DFT results

an O vacancy near the interface of amorphous Al2O3 on amorphous InGa3Zn2O8, 6.5 Å into the amorphous InGa3Zn2O8 from interface 2, at a site bonded to 1 Ga + 2 In + 1 Zn
functional: HISS
remark: one site in one model; shallow levels aren't counted; a nearby site is lower; a lower state of another sort isn't counted; a lower structure may be missing
stable charge with the Fermi level at the VBM of amorphous InGa3Zn2O8: 2 e
stable charge with the Fermi level at the CBM of amorphous InGa3Zn2O8: 0.00 e